Formula, Case, Theory, Remark, Result
amorphous InGaZnO4 of low density (4.75 g/cm³), "Zn atom (neighbours O at 1.90 and 1.93 Å; nearest metal Zn at 2.74 Å; 2.34 Å from the defect) with the most spin in its sphere at an O vacancy holding one H (charge 0; as H on metal; the missing O was bonded to 1 In and 3 Zn; nearest metals Zn at 1.8 Å, Zn at 1.9 Å, In at 2.1 Å, Zn at 2.3 Å and Zn at 3.4 Å)", LAK on r2SCAN geometries, not checked against measurements; a learned potential made the glass; the isotropic part lacks core polarization; this form is never the stable one in HSE06, contact hyperfine coupling to the Zn-67 nucleus 365 MHz; zinc-67 principal hyperfine parameter A of smallest magnitude 352 MHz; principal value of A(⁶⁷Zn) with the second-largest magnitude 358 MHz; largest-magnitude principal value of the ⁶⁷Zn hyperfine tensor 385 MHz
amorphous GaZnO_x (Ga/Zn = 1/5), metal with the most spin at an O vacancy holding one H (charge 0; with one electron trapped on metals), HSE06 on r2SCAN geometries, not checked against measurements; a learned potential made the glass; the isotropic part lacks core polarization; such forms are almost never the stable ones; most sites may ionize in a larger cell, "mean isotropic ⁶⁷Zn HFC over 12 sites where that is Zn 426 MHz; minimum ⁶⁷Zn A_iso over 12 sites where that is Zn 350 MHz; ⁶⁷Zn isotropic hyperfine interaction, maximum over 12 Zn sites 668 MHz; 1σ spread of ⁶⁷Zn A_iso over 12 sites where that metal is Zn 97 MHz; isotropic ⁶⁷Zn hyperfine coupling (mean over the 3 sites where it's bonded to 2 O) 560 MHz; isotropic ⁶⁷Zn hyperfine coupling (mean over the 9 sites where it's bonded to 3 O) 381 MHz"
amorphous GaZnO_x (Ga/Zn = 1/2), "Zn atom (neighbours O at 1.88, 1.90 and 1.92 Å; nearest metal Ga at 3.08 Å; 2.07 Å from the defect) at an O vacancy with one H 2.1 Å away (charge 0; as H on metal; the missing O was bonded to 1 Ga and 3 Zn; the metals nearest to the vacant site are Ga at 1.7 Å, Zn at 2.1 Å, Zn at 2.4 Å, Zn at 2.4 Å and Zn at 3.3 Å)", HSE06 on r2SCAN geometries, not checked against measurements; a learned potential made the glass; it may ionize in a larger cell; the isotropic part lacks core polarization; this form is never the stable one in HSE06, contact hyperfine coupling to the Zn-67 nucleus 10.2 MHz; zinc-67 principal hyperfine parameter A of smallest magnitude 7.0 MHz; principal value of A(⁶⁷Zn) with the second-largest magnitude 8.5 MHz; largest-magnitude principal value of the ⁶⁷Zn hyperfine tensor 15.1 MHz
amorphous GaZnO_x (Ga/Zn = 1/1), "Zn atom (neighbours O at 1.93, 1.95 and 1.99 Å; nearest metal Zn at 2.89 Å; 1.74 Å from the defect) at an O vacancy with one H 3.2 Å away (charge 0; as H on metal; the missing O was bonded to 2 Ga and 1 Zn; the metals nearest to the vacant site are Ga at 1.6 Å, Zn at 1.7 Å, Zn at 2.6 Å, Ga at 3.1 Å and Ga at 3.2 Å)", LAK on r2SCAN geometries, not checked against measurements; a learned potential made the glass; the isotropic part lacks core polarization; this form is never the stable one in HSE06, contact hyperfine coupling to the Zn-67 nucleus 106 MHz; zinc-67 principal hyperfine parameter A of smallest magnitude 95.0 MHz; principal value of A(⁶⁷Zn) with the second-largest magnitude 99.0 MHz; largest-magnitude principal value of the ⁶⁷Zn hyperfine tensor 125 MHz